Computed values

Compound & Symmetry & Functional & Result \\
\hline
intermetallic Hf$_{2}$TaRh & P4/mmm & r²SCAN & product of resistivity and electron mean free path along the least favourable axis 25.1 ×10⁻¹⁶ Ω m² \\
intermetallic Sc$_{2}$Zn$_{5}$In & Cmcm & r²SCAN & product of resistivity and electron mean free path along the least favourable axis 26.8 ×10⁻¹⁶ Ω m² \\
tungsten manganese phosphide (WMnP$_{2}$) & P6$_{3}$/mmc & r²SCAN & product of resistivity and electron mean free path along the least favourable axis 26.3 ×10⁻¹⁶ Ω m² \\
intermetallic NiPtZn & Amm2 & r²SCAN & product of resistivity and electron mean free path along the least favourable axis 15.2 ×10⁻¹⁶ Ω m²; spin polarization of the current 29 % \\
Pd2SnSi & P21/m & r²SCAN & product of resistivity and electron mean free path along the least favourable axis 16.2 ×10⁻¹⁶ Ω m² \\
intermetallic MnNi$_{4}$Ir & Cmmm & r²SCAN & product of resistivity and electron mean free path along the least favourable axis 13.0 ×10⁻¹⁶ Ω m²; spin polarization of the current 46 % \\
barium lanthanum silicide (BaLaSi$_{2}$) & Amm2 & r²SCAN & product of resistivity and electron mean free path along the least favourable axis 85.0 ×10⁻¹⁶ Ω m² \\
plutonium platinum silicide (PuPt$_{2}$Si$_{2}$) & P4/nmm & r²SCAN & product of resistivity and electron mean free path along the least favourable axis 42.9 ×10⁻¹⁶ Ω m² \\
HfPd5Al4 & P4/mmm & r²SCAN & product of resistivity and electron mean free path along the least favourable axis 22.7 ×10⁻¹⁶ Ω m² \\
Ti$_{2}$V$_{4}$As$_{3}$N$_{3}$ & C2/c & r²SCAN & product of resistivity and electron mean free path along the least favourable axis 29.4 ×10⁻¹⁶ Ω m² \\
intermetallic Hf$_{6}$PtAl$_{2}$ & P$\bar{6}$2m & r²SCAN & product of resistivity and electron mean free path along the least favourable axis 48.5 ×10⁻¹⁶ Ω m² \\
intermetallic UTc$_{2}$Cu & P4/mmm & r²SCAN & product of resistivity and electron mean free path along the least favourable axis 11.3 ×10⁻¹⁶ Ω m² \\